DFT results

crystal; space group; system; method; result
ordered GaTe0.5Se0.5; P3m1; two-dimensional structure, 3-layer-thick film; PBE+D3(BJ); "average distance from each atom to its closest neighbor 2.513 Å; thickness d from the bottommost to the topmost atom 21.04 Å; mean interlayer spacing ⟨d⟩ 8.072 Å"
Ti3CN2(100); C2/m; 13.5 Å thin film; SevenNet-l3i5 (machine-learned potential); specific surface energy 2.8 J m-2